Within r²SCAN+rVV10, Ba₄Ti₃Si(BO₃)₈ (R-3c, rhombohedral) is found to have a bulk modulus of 113 GPa.